According to HSE06 hybrid DFT, Hg₂AuAg₃O₈ (P1̄) (-2% strain applied along the [100] axis) has a lattice constant a of 5.863 Å, a unit-cell parameter b of 6.049 Å, a c-axis lattice parameter of 6.561 Å, a theoretical density of 9.689 g/cm^3, an average nearest-neighbor distance ⟨d_NN⟩ of 2.042 Å and a shortest bond length from Hg to its first coordination sphere of 2.411 Å.